Computed values

Task: estimate the PBE result for lead zirconium oxide (PbZrO3) in Pnma.
Answer: structural energy difference relative to the Amm2 form 2.02 meV atom⁻¹

Task: estimate the LDA result for cubic perovskite barium titanium oxide (remark: doubtful: it includes the strain energy of another functional's geometry).
Answer: structural energy difference relative to the Amm2 form -8.12 meV atom⁻¹

Q: What does PBE give for BaSrZr2O6 in Cmmm?
A: The structural energy difference relative to the Amm2 form is -1.31 meV atom⁻¹.